Simulation summary

According to r2SCAN+U, HfVO4 (space group No. 109) has a μ_0M_s of 0.17 T.

According to DFT-HSE06, C24H12B2N4O4 (space group No. 2) has a theoretical smallest direct gap of 1.47 eV and a theoretical band gap in the presence of spin-orbit coupling of 1.44 eV.

At the DFT-HSE06 level, TlCaIO6 (space group No. 163) shows a theoretical smallest direct gap of 3.34 eV, a theoretical band gap in the presence of spin-orbit coupling of 3.30 eV and a theoretical minimum direct band gap with spin-orbit coupling of 3.32 eV.

According to DFT-r2SCAN, Sr2Ir4GaGe3 (space group No. 115) has a volume of 19 Å³/atom.

At the DFT-r2SCAN level, CeMgSn (space group No. 62) shows a μ_0M_s of 0.27 T and a DOS spin polarization at EF of 6 %.

According to DFT-r2SCAN, MgPtCuZn (space group F-43m) has a mean atoms-in-molecules (AIM) charge on Mg of 1.61 e, a mean atoms-in-molecules (AIM) charge on Pt of -1.69 e, a mean atoms-in-molecules (AIM) charge on Cu of -0.25 e and a mean atoms-in-molecules (AIM) charge on Zn of 0.33 e.

According to DFT-r2SCAN, YMg4Al2 (space group No. 65) has a PDOS(EF) of yttrium 4d orbitals per eV per atom of Y of 0.76 and a PDOS(EF) of aluminum 3p orbitals per eV per atom of Al of 0.36.

According to DFT-r2SCAN, EuCd2P2 (space group P-3m1) has an absorptive part of the interband relative permittivity at 0.5 eV of 11, an absorptive part of the interband relative permittivity at 0.75 eV of 7.5, an absorptive part of the interband relative permittivity at 1 eV of 6.1, an absorptive part of the interband relative permittivity at 1.25 eV of 3.6, an absorptive part of the interband relative permittivity at 1.5 eV of 2.9 and an absorptive part of the interband relative permittivity at 2 eV of 3.9.